Cu$_{2}$MnSiTe$_{4}$ (I$\bar{4}$2m, tetragonal)
functional: r2SCAN with spin–orbit coupling
orbital moments (spins along c, Mn): 0.032 μB
orbital moments (spins along a, Mn): 0.020 μB

Ge$_{2}$Se$_{4}$V (R$\bar{3}$m, rhombohedral)
functional: r2SCAN with spin–orbit coupling
orbital moments (spins along [1 0.50 0.02], V): -0.025 μB

CoIrPd (Pmmn, orthorhombic)
functional: r2SCAN with spin–orbit coupling
orbital moments (spins along a, Co): 0.088 μB
orbital moments (spins along a, Pd): 0.017 μB
orbital moments (spins along b, Pd): 0.024 μB

CrKO$_{7}$V$_{2}$ (P2/c, monoclinic)
functional: r2SCAN with spin–orbit coupling
orbital moments (spins along c, Cr): -0.024 μB
orbital moments (spins along c, V): -0.001 μB
orbital moments (spins along [1 0 0.24], Cr): -0.024 μB
orbital moments (spins along [1 0 0.24], V): -0.002 μB